Computed values

PET-MAD-S 1.6 (machine-learned potential) gives the tetragonal RuAl2 (110) surface in I4/mmm (d_slab = 8.8 Å) a surface energy of 1.91 J/m². LDA gives the monoclinic ordered NiGe0.5Si0.5 (001) surface in P21 (d_slab = 9.1 Å) a density of states within about 0.2 eV of the Fermi level of 0.300 states/eV per atom. PBEsol gives the dhcp Al (0001) surface (d_slab = 11.7 Å) a mean distance to the nearest neighbour of 2.834 Å, a distance between the film's outermost nuclei of 9.459 Å and a shortest distance between two atoms of 2.834 Å. r²SCAN predicts that a neutral Al vacancy (site 3 of 4) in InGaAl4N6 in Cm (24-atom cell) has a mean outward shift of the defect site's first shell of neighbours of 0.199 Å and a largest shift of a host atom of 0.228 Å. PBE gives rhombohedral PbSiGe2 in R3m a density of states within about 0.2 eV of the Fermi level of 0.163 states/eV per atom and a mean Fermi velocity of 6.118 10⁵ m/s. PBE predicts that Pt3Se4Te2 in P3m1 (remark: doubtful: it includes the strain energy of another functional's geometry) has an energy of formation of -0.31 eV per atom. PBE predicts that Hf_Sc (site 3 of 3) in monoclinic Sc2Nb2BC in Cm (x_Hf = 12.5%) has a density of states within about 0.4 eV of the Fermi level of 0.594 states/eV per atom. MACE-MPA-0 (machine-learned potential) predicts that monoclinic Rh2Cu3Al5 in Cm has a lowest optical phonon at the zone centre (negative if imaginary) of 87.80 cm⁻¹. PBE predicts that the C16 Al2Cu (100) surface (d_slab = 12.0 Å) (remark: doubtful: it includes the strain energy of another functional's geometry) has a surface energy of 1.34 J/m². vdW-DF2 gives tetragonal Sn3PbSe3S in P4/mmm (remark: doubtful: the cell and its end members may not have kept one structure) an energy of mixing from Sn3PbSe4 and Sn3PbS4 in the Pm-3m structure of 8.660 meV/atom. PBEsol+D3(BJ) gives the (11-20) surface of BaHgO2 in R-3m (6.3 Å film) a calculated band gap of 1.91 eV. PBEsol predicts that Pb_Ge in rhombohedral ordered NiGe0.25Si0.75 in R3 (substitution level 1/4) has a density of states within about 0.4 eV of the Fermi level of 0.410 states/eV per atom. PBE gives the fcc Ir (110) surface in Fm-3m (d_slab = 8.2 Å) a calculated band gap of 0.00 eV. In experiments on bulk Ir (fcc, Fm-3m), the band gap is 0 eV (a metal, no gap). PBE0@PBE gives the trigonal ordered In0.5Al0.5N (11-20) surface in P3m1 (d_slab = 9.9 Å) a calculated band gap of 2.75 eV. Measurements on In0.5Al0.5N (alloy, wurtzite, P63mc) find an optical gap of 2.56 eV (film, sputtered on sapphire, degenerate n-type 10^20-10^21 cm-3, Burstein-Moss shifted). PBEsol gives Ge substituting for P in B3N2P in P3m1 (1 in 4) a density of states within about 0.4 eV of the Fermi level of 0.088 states/eV per atom. HSEsol predicts that a free-standing 2D crystal of massicot (PbO) (2 layers thick) has an electron affinity of 2.15 eV. MACE-MPA-0+D3(BJ) (machine-learned potential) gives the (010) surface of M'-YTaO4 in P2/c (10.8 Å film) a surface energy of 0.92 J/m². EAM (force field) gives orthorhombic Mg3CuAg4 in C222 (remark: doubtful: it relaxed to a cell whose proportions differ from the given one's by over 8%) a transverse speed of sound in a polycrystal of 1.749 km/s and an elastic Debye temperature of 223.6 K. rev-vdW-DF2 gives Va_Sc^0 (site 1 of 4) in triclinic Sc8InGaAl2N12 in P-1 (24-site supercell) (remark: doubtful) a net spin moment of the cell of 0.374 μB and a largest spin moment on one atom of 0.143 μB. r²SCAN+D3(BJ) gives a free-standing 2D crystal of trigonal ordered In0.5Ga0.5Se in P3m1 (3 layers thick) (remark: doubtful) an electron affinity of 4.81 eV. PBEsol gives monoclinic ordered Hf0.5Ti0.5Si3O8 in C2 a density of 2.557 g/cm³, a mean distance to the nearest neighbour of 1.640 Å, a lattice constant a of 16.73 Å, a lattice constant b of 7.538 Å, a lattice constant c of 7.490 Å and a β of the conventional cell of 116.5 °. r²SCAN predicts that thortveitite-type Cd2V2O7 has an energy of formation of -2.17 eV per atom. PET-OMAD-S (machine-learned potential) gives hexagonal ordered Ge0.75Si0.25 in P63mc a volume of 22.0 Å³ per atom. LDA gives the trigonal Mg2ZnO3 (10-10) surface in P-3m1 (d_slab = 10.3 Å) a work function of 4.19 eV.